Computed values

## Al₂Rh₄FeMn (space group No. 123), Ag incorporated on the Rh sublattice (Ag_Rh), 1 in 16
SCAN+rVV10 results
remark: doubtful: it includes the strain energy of another functional's geometry
energy of substitution: 2.11 eV

## Sc₅Si₃ (space group No. 193), Ca incorporated on the Sc sublattice (Ca_Sc) (8-fold site), 1 in 30
rVV10 results
remark: doubtful: it includes the strain energy of another functional's geometry
energy of substitution: 1.12 eV